DFT-r2SCAN predicts that AgZn5Al4 (C2/m) has an interband part of Im ε(ω) at a photon energy of 0.5 eV of 150, an interband part of Im ε(ω) at a photon energy of 0.75 eV of 82, an interband part of Im ε(ω) at a photon energy of 1 eV of 51, an interband part of Im ε(ω) at a photon energy of 1.25 eV of 37, an interband part of Im ε(ω) at a photon energy of 1.5 eV of 22 and an interband part of Im ε(ω) at a photon energy of 2 eV of 18.
DFT-r2SCAN gives orthorhombic Ta14NbRh (Cmmm) an interband part of Im ε(ω) at a photon energy of 0.5 eV of 121, an interband part of Im ε(ω) at a photon energy of 0.75 eV of 46, an interband part of Im ε(ω) at a photon energy of 1 eV of 29, an interband part of Im ε(ω) at a photon energy of 1.25 eV of 23, an interband part of Im ε(ω) at a photon energy of 1.5 eV of 20 and an interband part of Im ε(ω) at a photon energy of 2 eV of 16.
DFT-r2SCAN predicts that rhombohedral CaCu2Si (R3m) has an interband part of Im ε(ω) at a photon energy of 0.5 eV of 15, an interband part of Im ε(ω) at a photon energy of 0.75 eV of 4.4, an interband part of Im ε(ω) at a photon energy of 1 eV of 28, an interband part of Im ε(ω) at a photon energy of 1.25 eV of 21, an interband part of Im ε(ω) at a photon energy of 1.5 eV of 14 and an interband part of Im ε(ω) at a photon energy of 2 eV of 9.4.
r²SCAN+rVV10 gives trigonal PuBr2 (P-3m1) an interband part of Im ε(ω) at a photon energy of 3 eV of 0.77 and an interband part of Im ε(ω) at a photon energy of 5 eV of 2.8.
DFT-r2SCAN gives hexagonal Sc2Ir3Si (P6_3/mmc) an interband part of Im ε(ω) at a photon energy of 3 eV of 19 and an interband part of Im ε(ω) at a photon energy of 5 eV of 8.1.
DFT-r2SCAN gives cubic VCoNiAl (F-43m) an interband part of Im ε(ω) at a photon energy of 3 eV of 22 and an interband part of Im ε(ω) at a photon energy of 5 eV of 5.8.
DFT-r2SCAN gives tetragonal Ag2Au9Zn (P4/mmm) an interband part of Im ε(ω) at a photon energy of 0.5 eV of 93, an interband part of Im ε(ω) at a photon energy of 0.75 eV of 26, an interband part of Im ε(ω) at a photon energy of 1 eV of 11, an interband part of Im ε(ω) at a photon energy of 1.25 eV of 6.4, an interband part of Im ε(ω) at a photon energy of 1.5 eV of 4.4 and an interband part of Im ε(ω) at a photon energy of 2 eV of 2.4.
r²SCAN+U gives Sr3Fe2TiO9 (P4/mmm) an interband part of Im ε(ω) at a photon energy of 0.5 eV of 5.7, an interband part of Im ε(ω) at a photon energy of 0.75 eV of 6.2, an interband part of Im ε(ω) at a photon energy of 1 eV of 7.9, an interband part of Im ε(ω) at a photon energy of 1.25 eV of 7.6, an interband part of Im ε(ω) at a photon energy of 1.5 eV of 4.1 and an interband part of Im ε(ω) at a photon energy of 2 eV of 2.8.
DFT-r2SCAN gives hexagonal MoAl5 (P6_322) an interband part of Im ε(ω) at a photon energy of 3 eV of 30 and an interband part of Im ε(ω) at a photon energy of 5 eV of 15.
DFT-r2SCAN gives hexagonal ScTi5 (P-62m) an interband part of Im ε(ω) at a photon energy of 0.5 eV of 47, an interband part of Im ε(ω) at a photon energy of 0.75 eV of 53, an interband part of Im ε(ω) at a photon energy of 1 eV of 36, an interband part of Im ε(ω) at a photon energy of 1.25 eV of 30, an interband part of Im ε(ω) at a photon energy of 1.5 eV of 28 and an interband part of Im ε(ω) at a photon energy of 2 eV of 28.
DFT-r2SCAN gives orthorhombic La5RuSi2 (Pbam) an interband part of Im ε(ω) at a photon energy of 3 eV of 16 and an interband part of Im ε(ω) at a photon energy of 5 eV of 8.7.
DFT-r2SCAN gives orthorhombic Y6RuPd5 (Cmmm) an interband part of Im ε(ω) at a photon energy of 3 eV of 6.9 and an interband part of Im ε(ω) at a photon energy of 5 eV of 9.2.
DFT-r2SCAN gives Sc3Mg2 (P4/mmm) an interband part of Im ε(ω) at a photon energy of 3 eV of 6.8 and an interband part of Im ε(ω) at a photon energy of 5 eV of 6.7.
DFT-r2SCAN predicts that SrAu4Al8Si (P4mm) has an interband part of Im ε(ω) at a photon energy of 0.5 eV of 90, an interband part of Im ε(ω) at a photon energy of 0.75 eV of 62, an interband part of Im ε(ω) at a photon energy of 1 eV of 32, an interband part of Im ε(ω) at a photon energy of 1.25 eV of 18, an interband part of Im ε(ω) at a photon energy of 1.5 eV of 12 and an interband part of Im ε(ω) at a photon energy of 2 eV of 6.0.
DFT-r2SCAN predicts that Ca4Cu2Au5 (P2/m) has an interband part of Im ε(ω) at a photon energy of 3 eV of 6.3 and an interband part of Im ε(ω) at a photon energy of 5 eV of 4.8.
DFT-r2SCAN gives tetragonal TiPd6Cu (P4/mmm) an interband part of Im ε(ω) at a photon energy of 3 eV of 17 and an interband part of Im ε(ω) at a photon energy of 5 eV of 5.2.
DFT-r2SCAN gives cubic Y4GaSe3 (Pm-3m) an interband part of Im ε(ω) at a photon energy of 3 eV of 5.6 and an interband part of Im ε(ω) at a photon energy of 5 eV of 7.2.
DFT-r2SCAN gives Mg13Rh (C2/m) an interband part of Im ε(ω) at a photon energy of 0.5 eV of 79, an interband part of Im ε(ω) at a photon energy of 0.75 eV of 77, an interband part of Im ε(ω) at a photon energy of 1 eV of 79, an interband part of Im ε(ω) at a photon energy of 1.25 eV of 60, an interband part of Im ε(ω) at a photon energy of 1.5 eV of 40 and an interband part of Im ε(ω) at a photon energy of 2 eV of 20.
DFT-r2SCAN gives tetragonal CoNi4Zn5 (P4/mmm) an interband part of Im ε(ω) at a photon energy of 0.5 eV of 46, an interband part of Im ε(ω) at a photon energy of 0.75 eV of 52, an interband part of Im ε(ω) at a photon energy of 1 eV of 29, an interband part of Im ε(ω) at a photon energy of 1.25 eV of 22, an interband part of Im ε(ω) at a photon energy of 1.5 eV of 20 and an interband part of Im ε(ω) at a photon energy of 2 eV of 14.
DFT-r2SCAN predicts that orthorhombic LaRhIrAl5 (Imm2) has an interband part of Im ε(ω) at a photon energy of 3 eV of 10 and an interband part of Im ε(ω) at a photon energy of 5 eV of 8.2.
r²SCAN+rVV10 gives trigonal copper indium selenide (P3m1) an interband part of Im ε(ω) at a photon energy of 0.5 eV of 4.5, an interband part of Im ε(ω) at a photon energy of 0.75 eV of 3.0, an interband part of Im ε(ω) at a photon energy of 1 eV of 1.9, an interband part of Im ε(ω) at a photon energy of 1.25 eV of 2.5, an interband part of Im ε(ω) at a photon energy of 1.5 eV of 2.6 and an interband part of Im ε(ω) at a photon energy of 2 eV of 4.6.
DFT-r2SCAN predicts that tetragonal NiRh4ZnIn2 (P4/mmm) has an interband part of Im ε(ω) at a photon energy of 0.5 eV of 29, an interband part of Im ε(ω) at a photon energy of 0.75 eV of 38, an interband part of Im ε(ω) at a photon energy of 1 eV of 37, an interband part of Im ε(ω) at a photon energy of 1.25 eV of 35, an interband part of Im ε(ω) at a photon energy of 1.5 eV of 29 and an interband part of Im ε(ω) at a photon energy of 2 eV of 23.
DFT-r2SCAN gives orthorhombic NbCoB2 (Pnma) an interband part of Im ε(ω) at a photon energy of 3 eV of 16 and an interband part of Im ε(ω) at a photon energy of 5 eV of 12.
DFT-r2SCAN predicts that monoclinic Sc2Mg3Ag2 (C2/m) has an interband part of Im ε(ω) at a photon energy of 3 eV of 11 and an interband part of Im ε(ω) at a photon energy of 5 eV of 2.9.
DFT-r2SCAN gives hexagonal Zr5Sb3P (P6_3/mcm) an interband part of Im ε(ω) at a photon energy of 0.5 eV of 59, an interband part of Im ε(ω) at a photon energy of 0.75 eV of 39, an interband part of Im ε(ω) at a photon energy of 1 eV of 32, an interband part of Im ε(ω) at a photon energy of 1.25 eV of 36, an interband part of Im ε(ω) at a photon energy of 1.5 eV of 33 and an interband part of Im ε(ω) at a photon energy of 2 eV of 20.
DFT-r2SCAN predicts that VCu2Zn3 (P4/mmm) has an interband part of Im ε(ω) at a photon energy of 3 eV of 15 and an interband part of Im ε(ω) at a photon energy of 5 eV of 7.0.
DFT-r2SCAN gives tetragonal CoPd5P (P4/mmm) an interband part of Im ε(ω) at a photon energy of 0.5 eV of 30, an interband part of Im ε(ω) at a photon energy of 0.75 eV of 39, an interband part of Im ε(ω) at a photon energy of 1 eV of 36, an interband part of Im ε(ω) at a photon energy of 1.25 eV of 35, an interband part of Im ε(ω) at a photon energy of 1.5 eV of 29 and an interband part of Im ε(ω) at a photon energy of 2 eV of 24.
DFT-r2SCAN predicts that Au6ZnSn2 (Cmmm) has an interband part of Im ε(ω) at a photon energy of 3 eV of 7.3 and an interband part of Im ε(ω) at a photon energy of 5 eV of 5.2.
DFT-r2SCAN predicts that tetragonal Ti5MnAl2 (I4/mmm) has an interband part of Im ε(ω) at a photon energy of 0.5 eV of 41, an interband part of Im ε(ω) at a photon energy of 0.75 eV of 38, an interband part of Im ε(ω) at a photon energy of 1 eV of 33, an interband part of Im ε(ω) at a photon energy of 1.25 eV of 35, an interband part of Im ε(ω) at a photon energy of 1.5 eV of 29 and an interband part of Im ε(ω) at a photon energy of 2 eV of 27.
DFT-r2SCAN predicts that Th2CoNiSi4 (Amm2) has an interband part of Im ε(ω) at a photon energy of 3 eV of 12 and an interband part of Im ε(ω) at a photon energy of 5 eV of 12.
DFT-r2SCAN gives tetragonal Ti8MnCu3 (P4/mmm) an interband part of Im ε(ω) at a photon energy of 3 eV of 12 and an interband part of Im ε(ω) at a photon energy of 5 eV of 6.9.
DFT-r2SCAN gives orthorhombic CaLaCu4 (Immm) an interband part of Im ε(ω) at a photon energy of 3 eV of 9.5 and an interband part of Im ε(ω) at a photon energy of 5 eV of 4.4.